DFT results

| Formula | Symmetry | Case | Functional | Substitution energy [eV] |
|---|---|---|---|---|
| hexagonal BaSi2 (barium disilicide) | P6/mmm, hexagonal | Li(Si) center, 1 out of 24 | HSE06 | -1.2 |